DFT results

MACE-MPA-0 (machine-learned potential) run on Pb2Zr3O8 (C2/m, no. 12) finished: bulk modulus B = 77 GPa
r2SCAN+D3(BJ) run on Hf2TiSe6, Ti-site vanadium in a sheet, 1 in every 4 substituted finished: work function = 5.73 eV
PET-OMAD-S (machine-learned potential) run on Zr2Zn3 (Fdd2, no. 43), (100) surface, 9.3 Å thick film finished: E_surf = 1.79 J/m^2
HSE06 run on chalcopyrite CdSnAs2, Sn-site Sb (Sb(Sn)), 1 in every 8 substituted (remark: doubtful: it includes the strain energy of another functional's geometry) finished: energy of substitution = 1.23 eV
r2SCAN run on U3Fe2PtGa3 (P3, no. 143), Fe-site Cu (Cu(Fe)) (next to 6 Ga and 3 U), 1 in every 6 substituted (remark: doubtful) finished: electronic density of states near the Fermi level (within about 0.4 eV) = 1.060 states/eV per atom, spin polarization around the Fermi energy = 20.92 %, net spin magnetisation per cell = 4.502 Bohr magnetons, largest local magnetic moment (spin contribution) = 2.104 Bohr magnetons
HSE06 run on Co3NiSi8 (P4/mmm, no. 123), Co-site Al (Al(Co)) (site 1 of 2), 1 in every 12 substituted finished: electronic density of states near the Fermi level (within about 0.4 eV) = 0.158 states/eV per atom
rMS-RPBEl run on Al6P5Sb (P3m1, no. 156), P-site Si (Si(P)) (site 5 of 5), 1 in every 15 substituted finished: energy of substitution = 1.87 eV
HSE06 run on Ti4WAl2C3 (R3m, no. 160), neutral Al-on-W antisite defect (Al(W)), 40-atom supercell, referenced to the pure elements (remark: doubtful: it includes the strain energy of another functional's geometry) finished: formation energy = 1.17 eV